the gas-phase dissociative ionization e⁻ + ZrO2 → ZrO⁺ + O + 2 e⁻
functional: r2SCAN-D4//ωB97X-D3(BJ)
remark: not checked against measurements
thermochemical threshold energy at 0 K: 13.40 eV

gas-phase dissociative ionization e⁻ + ReO3(OMe) → ReO2(OMe)⁺ + O + 2 e⁻
functional: CCSD(T)//ωB97X-D3(BJ)
remark: not checked against measurements; some of this molecule's thresholds have a large triples correction
thermochemical threshold energy at 0 K: 14.86 eV

dipolar dissociation (DD) channel e⁻ + AlCl2(NC4H8) → Cl⁻ + [AlCl(NC4H8)]⁺ + e⁻ (gas phase), ligand: pyrrolidino
functional: B2GP-PLYP-D3(BJ)//ωB97X-D3(BJ)
remark: not checked against measurements
thermochemical threshold energy at 0 K: 8.44 eV

gas-phase electron-impact dissociative ionization e + CFClI2 → CFI2⁺ + Cl + 2e
functional: PBE0-D3(BJ)//ωB97X-D3(BJ)
thermochemical threshold energy at 0 K: 10.73 eV

gas-phase dissociative ionization e⁻ + MoCpMe(CO) → MoCp(CO)⁺ + CH3 + 2 e⁻
functional: PBE0-D3(BJ)//ωB97X-D3(BJ)
remark: not checked against measurements; a ground state's spin is unsure
thermochemical threshold energy at 0 K: 8.80 eV

gas-phase electron-impact dissociative ionization e + SbO(OH) → Sb(OH)⁺ + O + 2e
functional: r2SCAN-D4//ωB97X-D3(BJ)
remark: not checked against measurements
thermochemical threshold energy at 0 K: 12.92 eV

dipolar dissociation (DD) channel e⁻ + InHFCl → H⁻ + [InFCl]⁺ + e⁻ (gas phase)
functional: ωB97M-V//ωB97X-D3(BJ)
remark: not checked against measurements
thermochemical threshold energy at 0 K: 10.64 eV

dipolar dissociation (DD) channel e⁻ + SbS2 → S⁻ + [SbS]⁺ + e⁻ (gas phase)
functional: CCSD(T)//ωB97X-D3(BJ)
remark: not checked against measurements
thermochemical threshold energy at 0 K: 7.97 eV